Computed values

Crystal & Space group & System & Theory & Remark & Result \\
\hline
Ti2N & P42/mnm & Zn on N's site & r²SCAN & not checked against measurements & Zn impurity formation energy, referenced to bulk Zn and N$_{2}$ 7.41 eV \\
purple plague & Fm-3m & indium dopant on a gold site (In$_{Au}$), chemical potentials bounded by the elemental phases or spontaneous vacancy formation, competing compounds not considered & PBEsol on r2SCAN geometries & not checked against measurements & dissolution energy of In from bulk In (Au-rich) 2.26 eV; dissolution energy of In from bulk In (Al-rich) 0.90 eV \\
K atom dissolved interstitially in amorphous W$_{4}$N & - & seeded in the largest open-volume sites and relaxed, site-averaged & RPBE on r2SCAN geometries & not checked against measurements; a learned potential made the glass & E$_{sol}$ vs. bulk K 4.47 eV \\
Rh atom dissolved interstitially in amorphous Ta$_{3}$N$_{5}$ & - & q = +2, midgap Fermi level, mean over the most stable site in each supercell & r²SCAN & not checked against measurements; a learned potential made the glass & E$_{sol}$ vs. bulk Rh -0.24 eV; solution energy relative to a free Rh atom -5.65 eV \\
interstitial Au atom in fluorinated silicate glass (SiOF) containing 7% F & - & q = +1, midgap Fermi level, mean over the most stable site in each supercell & PBEsol on r2SCAN geometries & not checked against measurements; the glass is a bond-switching model & E$_{sol}$ vs. bulk Au 3.27 eV; solution energy relative to a free Au atom -0.46 eV \\
Al3Sc & Pm-3m & Be on Sc's site, rich limits set by the pure elements or spontaneous vacancies, ignoring other compounds & PBEsol on r2SCAN geometries & not checked against measurements & dissolution energy of Be from bulk Be (Al-rich) 1.60 eV; dissolution energy of Be from bulk Be (Sc-rich) 3.50 eV \\